Compound; Space group; System; Method; Remark; Aluminum-27 nuclear quadrupole coupling eQV_zz/h [MHz]; Atomic spin population (Voronoi partitioning) [electrons]
α-Al2O3; #167; N at the O position next to Hf at the Al position, charge -1, spin 1/2, about C1 symmetry, nucleus: Al with 6 O at 1.85 to 2.00 Å, 3.46 Å from the atom with the most spin; r2SCAN on HSE06 geometries; -; -5.87; 0.004
AlN; -; B at the Al position next to B at the Al position, charge -1, spin 1/2, about C1 symmetry, nucleus: Al with 4 N at 1.88 to 1.93 Å, 2.47 Å from the atom with the most spin; r2SCAN on HSE06 geometries; this charge is never the stable one; -2.05; 0.065